Simulation summary

ordered K2.5Li0.5Sb (R-3m, no. 166), (10-10) face, t_film = 5.1 Å | DFT (PBEsol) | electron affinity χ 1.76 eV
ordered Si0.5Ge0.5 (Cm, no. 8), (010) face, 5.9 Å thick hydrogen-passivated film | DFT (PBEsol) | electron affinity χ 3.36 eV
AcTlSe2 (actinium thallium selenide) (R-3m, no. 166), (10-10) face, t_film = 13.0 Å | DFT (PBEsol) | electron affinity χ 3.31 eV
BaV2F12 (barium vanadium fluoride) (P1, no. 1), 2D form, 1 monolayer | SG4 | electron affinity χ 6.61 eV